DFT results

| Crystal | Space group | Functional | Heat of formation [eV per atom] |
|---|---|---|---|
| Au-Al compound Au4Al | Cmmm | PET-OMat-S (machine-learned potential) | -0.22 |